Calculated properties

[r2SCAN meta-GGA] amorphous In-Ga-O with In:Ga = 1:1, O atom (bonded to 2 In and 1 Ga; 3.41 Å from the defect) at interstitial H (charge -1; as a hydroxyl; nearest metals Ga at 2.3 Å, In at 2.5 Å, In at 2.8 Å, In at 3.1 Å and In at 3.4 Å) (remark: not checked against measurements; a learned potential made the glass; metals trap two of the electrons, and in HSE06 such forms are almost never as stable as charge +1; includes a lasting rearrangement of the glass; without the cell's charged background, about 0.2 eV higher per unit of positive charge; with the core hole its sign may differ): initial-state O 1s binding-energy shift (relative to its element's mean in the defect-free film) = -0.38 eV, initial-state O 1s binding-energy shift (relative to the same atom without the defect) = -0.14 eV
[PBEsol ΔSCF on r2SCAN+rVV10 geometries] a-Si3N4 with 4.3 NH2 sites and 4.3 NH sites per nm² of surface, N atom (bonded to 3 H, and to Si of the surface; donating an H bond to N) of intact adsorbed NH3, surface concentration Γ = 0.86 nm⁻² (remark: its lab check passed, but had no case like this; one small patch, and a learned potential made the glass; the surface is metastable, as it has a lower form): core-level N 1s binding energy (from the vacuum level of the adsorbate-free surface, calibrated to one measured line) = 404.52 eV, core-level N 1s binding-energy shift (relative to the substrate's own line) = 3.36 eV
[ωB97X-D3(BJ)] gaseous YCl3(NH3)⁻, doublet, anion of: amminetrichloroyttrium: shortest Y-Cl distance (center to ligand) = 2.523 Å, longest Y-Cl distance (center to ligand) = 2.544 Å, Y-N distance = 2.507 Å, smallest Cl-Y-Cl angle = 106 degrees, largest Cl-Y-Cl angle = 118 degrees, smallest Cl-Y-N angle = 79 degrees
[DFT (PBEsol)] asymmetric tilt grain boundary in fcc Cu with tilt axis [110], θ = 55.9° and GB planes (-1 1 11)/(-7 7 5) (remark: not checked against measurements; a lower structure may exist; sensitive to the k-points): grain boundary energy = 0.59 J/m²
[rev-vdW-DF2] pristine Ru(0001), ordered monolayer of the phosphonic acid C12H27O3P (R-PO(OH)2 → RPO3* + H2, R = dodecyl), packing density 3.17 molecules/nm², 1 per supercell (remark: this kind of calculation missed its lab check; such changes were mostly too negative): change in work function on coating = -0.99 eV
[DFT (PBEsol)] corundum (alumina), silicon at an interstitial site, ground-state configuration along the migration path (remark: not checked against measurements): lowest principal value of the elastic dipole (positive if it expands the crystal) (charge 0) = 37.6 eV, middle principal value of the elastic dipole (positive if it expands the crystal) (charge 0) = 37.6 eV, highest principal value of the elastic dipole (positive if it expands the crystal) (charge 0) = 50.4 eV
[transition-state theory on rev-vdW-DF2//r2SCAN+rVV10] bare TiN(100) surface, reaction [C4H10O3P]* + Ru(tmm)(CO)3 → [C4H10O3P]Ru(tmm)(CO)2* + CO (Ru(tmm)(CO)3 = tricarbonyl(trimethylenemethane)ruthenium) at a full inhibitor layer of butylphosphonic acid (bound by BuPO3H2 → PC4H10O3* + ½ H2; 5.6 per nm²), at a gas pressure of 10 Pa, in a 1.78 nm² simulation cell (remark: not checked against measurements; from a constrained structure, not a true saddle; its electronic state is in doubt; the final products' energy is unknown; with estimated vibrations): log10 of the net rate per site in s⁻¹, ignoring competing reactions (150 °C) = -111.5, log10 of the net rate per site in s⁻¹, ignoring competing reactions (250 °C) = -90.6, log10 of the net rate per site in s⁻¹, ignoring competing reactions (350 °C) = -76.4
[PBEsol (partly with r2SCAN force constants) + T-matrix and Boltzmann transport] C (Fd-3m), Ca on C's site, charge -2, no free-carrier scattering, 1e20 defects/cm³ (remark: the same calculation in r2SCAN missed its lab check on dopants that give free carriers; from a small supercell, whose images affect the defect strongly): lattice thermal conductivity at 200 K = 579 W/(m K), lattice thermal conductivity at 400 K = 432 W/(m K), lattice thermal conductivity at 600 K = 384 W/(m K)
[detailed balance with unit sticking on optB88-vdW//rev-vdW-DF2] SiI3CH3 adsorbed on Si-terminated NbSi2(10-12) (remark: the same calculation in rev-vdW-DF2 missed its lab check on binding energies; an adsorbed state has a lower form, perhaps behind a barrier): log10 of the desorption rate constant in s⁻¹ (200 °C) = 9.1, log10 of the desorption rate constant in s⁻¹ (300 °C) = 10.5, log10 of the desorption rate constant in s⁻¹ (400 °C) = 11.4
[DFT (PBEsol)] cobalt monosilicide (CoSi) (P2_13, #198), boron atoms randomly occupying silicon lattice sites, concentration 6% on the silicon sublattice, 3.1 per 100 sites overall: density = 6.86 g/cm³, volume change from the perfect crystal with as many sites (uncertain by 0.5 points or more) = -1.4 %
[rev-vdW-DF2//r2SCAN+rVV10] otherwise hydrogen-covered germanium (111) surface, reaction Cl* + H* → HCl(g) (recombinative desorption) at two neighbouring top atoms (Ge-Cl and Ge-H), 1.25 nm² surface cell (remark: r2SCAN+rVV10 missed its lab check on barriers; no saddle was found): activation barrier = 1.95 eV
[B2GP-PLYP-D3(BJ)//ωB97X-D3(BJ)] gas-phase dissociative ionization e⁻ + BMe2(OEt) → BMe(OEt) + CH3⁺ + 2 e⁻ (remark: not checked against measurements): thermochemical threshold energy at 0 K = 14.04 eV
[HSE06 hybrid DFT] LiC6 (P6/mmm, #191), r²SCAN geometry: product ρλ of resistivity and mean free path (constant mean free path, along a) = 9.54 ×10⁻¹⁶ Ω m², product ρλ of resistivity and mean free path (constant mean free path, along c) = 39.2 ×10⁻¹⁶ Ω m², product ρλ of resistivity and mean free path (constant mean free path, from the conductivity's mean over directions) = 12.8 ×10⁻¹⁶ Ω m²
[PBEsol (partly with r2SCAN force constants) + T-matrix and Boltzmann transport] diamond cubic silicon (Fd-3m, #227), lithium at an interstitial site, 1×10²⁰ cm⁻³ of defects in the +1 charge state, neglecting phonon-carrier scattering (remark: the same calculation in r2SCAN missed its lab check on dopants that give free carriers): reduction of the lattice thermal conductivity at 300 K = 14 %, added thermal resistivity at 300 K = 1.3 m K/kW
[HSE06 on r2SCAN geometries] SnO2 (P42/mnm) heavily doped with Mo to 1.1×10²¹ cm⁻³ (4.17% substitution of Sn), periodically doped with neutral impurities, r2SCAN cell parameters from before doping, excluding SOC (remark: not checked against measurements): dopant scattering potential for electrons (rms matrix element times cell volume, between states 0.65 Å⁻¹ apart and 1.50 eV from the band edge) = 60 eV Å³
[scalar-relativistic r2SCAN] isolated neutral O–Pt diatomic system, energetically lowest electronic state obtained: highest occupied orbital energy (1.1 Å apart) = -4.56 eV, highest occupied orbital energy (1.2 Å apart) = -5.05 eV, highest occupied orbital energy (1.3 Å apart) = -5.63 eV, highest occupied orbital energy (1.4 Å apart) = -6.18 eV, highest occupied orbital energy (1.5 Å apart) = -6.61 eV
[ωB97X-D3(BJ)] gaseous MoCl5(NHtBu)⁺, doublet, rearranged, cation of: (tert-butylamido)pentachloromolybdenum (remark: the ion is at best metastable): shortest Mo-Cl distance = 2.155 Å, Mo-N distance = 2.174 Å
[RPBE ΔSCF on r2SCAN+rVV10 geometries] pristine Ir(111), N atom (in FN; bonded to F, and to Ir of the surface) of reacted NF3 (split into FN (on Ir) and 2 × F (on Ir)), surface concentration Γ = 0.98 nm⁻² (remark: not checked against measurements; other products may be lower): core-level N 1s binding-energy shift (relative to N bonded to 3 F in gaseous NF3, after adding the adsorbate-free surface's work function) = -10.35 eV
[rev-vdW-DF2] Ni(CH3CH(CH3)NCHCHNC(CH3)CH3)(iPr-dad) adsorbed on Ni(111), iPr-dad: 1,4-diisopropyl-1,4-diazabutadiene: shortest bond from adsorbate Ni to surface Ni = 2.34 Å, shortest bond from adsorbate N to surface Ni = 1.91 Å, shortest bond from adsorbate C to surface Ni = 1.98 Å, longest C-C bond length within the adsorbate = 1.54 Å, longest C-N bond length within the adsorbate = 1.51 Å, Ni-N bond length within the adsorbate = 1.89 Å
[B3LYP-D4/C-PCM] third intermediate in the aqueous cleavage of the Ti-O bond of TiF3-OTi(OH)3 (a cluster model of TiO2) by HF2⁻, 3 further explicit waters, etchant at 1 mol/L, a path on which the metal first binds the new group; at this point: with the bond whole and a new group other than water on the metal: Ti-O distance (bond to the leaving group) = 2.113 Å
[PBEsol + dilute-defect thermodynamics] HfAl (Cmcm, #63), Al-rich by 0.2 at.% (remark: the same calculation in r2SCAN missed its lab check on diffusion in compounds; a lower path may exist): effective activation energy at 300 °C of diffusion by the Al vacancy, formation plus migration (along b) = 8.03 eV, effective activation energy at 300 °C of diffusion by the Hf vacancy, formation plus migration (along b) = 4.26 eV, effective activation energy at 300 °C of diffusion by the Al antisite-vacancy pair, formation plus migration (along b) = 4.04 eV, effective activation energy at 300 °C of diffusion by the Hf antisite-vacancy pair, formation plus migration (along b) = 7.03 eV, effective activation energy at 300 °C of diffusion by the divacancy, formation plus migration (along b) = 6.80 eV, effective activation energy at 300 °C of diffusion by the Hf interstitial, formation plus migration (along b) = 6.04 eV
[LAK on r2SCAN geometries] amorphous InGaZnO_x (In/Ga/Zn molar ratio 10/1/1), O atom (bonded to 3 In and 1 Zn; 2.91 Å from the defect) at interstitial H (charge -1; as H on metal; nearest metals In at 1.8 Å, In at 2.1 Å, Ga at 2.9 Å, In at 3.6 Å and In at 3.7 Å) (remark: such values missed their lab check; a learned potential made the glass; usually not the lowest form at this charge): quadrupole coupling C_Q of ¹⁷O = 1.00 MHz
[transition-state theory on rev-vdW-DF2//r2SCAN+rVV10] amorphous HfO2 with 6.7 OH per nm², reaction C5H9O2* + H* → tBuCOOH at a full inhibitor layer of pivalic acid (bound by tBuCOOH + OH* → C5H9O2* + H2O; 3.3 per nm²), 1.19 nm² cell (remark: r2SCAN+rVV10 missed its lab check on layers' densities and losses; from a constrained structure, not a true saddle; one patch of a glass that a learned potential made; with estimated vibrations): log10 of the net rate per site in s⁻¹, ignoring competing reactions (150 °C) = -5.2, log10 of the net rate per site in s⁻¹, ignoring competing reactions (250 °C) = -0.6, log10 of the net rate per site in s⁻¹, ignoring competing reactions (350 °C) = 2.5, log10 of the net rate per site in s⁻¹, ignoring competing reactions (450 °C) = 4.7
[r2SCAN meta-GGA] amorphous InGaZnO_x (In/Ga/Zn molar ratio 2/1/3), O atom (bonded to 1 In and 3 Zn; 3.69 Å from the defect) at interstitial H (charge +1; as a hydroxyl; nearest metals Zn at 2.3 Å, Zn at 2.3 Å, Zn at 2.7 Å, Zn at 2.7 Å and Ga at 2.8 Å) (remark: such values missed their lab check; a learned potential made the glass): quadrupole coupling C_Q of ¹⁷O = 4.75 MHz, field-gradient asymmetry η = 0.42
[RPBE + a Boltzmann size-effect model] SrNi2Ge (P63/mmc), averaged over orientations, single crystal with fully diffuse surfaces (remark: not checked against measurements; its bulk resistivity comes from a calculation that missed its lab check): square-wire resistivity at 295 K (5 nm wide) = 121 μΩ cm, square-wire resistivity at 295 K (10 nm wide) = 75.7 μΩ cm, square-wire resistivity at 295 K (20 nm wide) = 53.3 μΩ cm, square-wire resistivity at 295 K (50 nm wide) = 40.9 μΩ cm
[r2SCAN meta-GGA] Ru vacancy in a stack of amorphous SiO2 between Ru(0001) electrodes with 1.1 more O per nm², in the interfacial atomic layer of the electrode at interface 1, 1 O and 9 Ru nearest neighbours, areal density 10.5×10¹³ cm⁻² (remark: one site in one model): shortest distance across the vacancy, O-Ru = 2.07 Å
[PBEsol ΔSCF on r2SCAN+rVV10 geometries] bare RuAl(110) surface, surface Al atom (bonded to 6 Ru and 4 Al, and to Ta of the adsorbate; level with the adsorbate-free surface's top heavy atom; one of 2 alike) beside reacted TaCl5 (split into Cl4Ta (on Al and Ru) and Cl (on Al and Ru)), surface concentration Γ = 1.00 nm⁻² (remark: its lab check passed, but had no case like this; other products may be lower): core-level Al 2p3/2 binding-energy shift (relative to the substrate's own line) = 0.31 eV
[DFT (PBEsol)] tungsten disilicide (WSi2) (I4/mmm, #139), silicon atoms randomly occupying tungsten lattice sites, concentration 10% on the tungsten sublattice, 3.2 per 100 sites overall: typical distance from W to the nearest W = 3.19 Å, typical distance from W to the nearest Si = 2.59 Å, typical distance from Si to the nearest Si = 2.58 Å
[scalar-relativistic r2SCAN] isolated neutral Ni–Sn diatomic system, lowest electronic state found, interaction energy divided by the bare nuclear Coulomb repulsion (remark: not checked against measurements): screening function (0.7 Å apart) = 0.0223, screening function (0.8 Å apart) = 0.0156, screening function (0.9 Å apart) = 0.0111, screening function (1 Å apart) = 0.00776, screening function (1.1 Å apart) = 0.00532, screening function (1.2 Å apart) = 0.00360
[a mean-field microkinetic model on optB88-vdW//rev-vdW-DF2 (worse than guessing on published processes)] three-reactant thermal ALD of molybdenum on the Mo(110) facet, with a MoO2F2 dose, then a CH3CH2I dose, then a H2 dose, doses: 10 Pa for 2 s then 100 Pa for 10 s then 100 Pa for 10 s, with 5 s purges (remark: this model missed its lab check; saturation is unsure, as dense layers rebuild the surface; no growth of Mo; that may be false, as this functional puts deposition too far uphill): net Mo growth per cycle (100 °C) = 0.00 atoms/nm², net Mo growth per cycle (200 °C) = 0.00 atoms/nm²
[HSE06 hybrid DFT] beta-molybdenum disilicide, zinc at an interstitial site (remark: the guest may have taken a host atom's site; this charge state isn't settled): distance from the Zn atom to its nearest neighbour, Si (charge -2) = 2.24 Å
[optB88-vdW//rev-vdW-DF2] decomposition OSiO* → SiO* + O* over Si-terminated PtSi(011), indexed with b < a < c (remark: the same calculation in rev-vdW-DF2 missed its lab check): activation barrier from the adsorbed reactant = 1.67 eV